First-principles data

| formula | symmetry | case | method | computed band gap [eV] | lab value |
|---|---|---|---|---|---|
| MgZnO2 | P3m1 | +1% equibiaxial strain in (0001) | PBE | 1.81 | Mg0.5Zn0.5O (alloy): band gap = 4.5 eV (film, metastable solid solution) |
| In2S3 | R-3c | - | PBEsol | 0.45 | In2S3 (β, I41/amd): band gap = 2.0 eV (direct) |
| Ca3AsSb | Pm-3m | uniaxially strained by -2.4% along [110] | GW (G0W0 from PBE) | 0.91 | - |
| Ti2NbN3 | P-3m1 | lattice parameters set to Zr2NbN3 values | PBE | 0.00 | - |
| GeSi5 | P3m1 | - | PBE | 0.54 | - |
| Al4AsSb3 | Cmmm | at 4 GPa | PBEsol | 0.00 | - |
| AlB2-type scandium diboride | - | uniaxial ε_[1-100] = -1.5%, ε⊥ = 0 | r2SCAN | 0.00 | unstrained ScB2 (P6/mmm): band gap = 0 eV (a metal, no gap) |
| hexagonal diamond (carbon) | - | - | PW91 | 3.39 | C (diamond, Fd-3m): band gap = 5.4 eV (298 K) |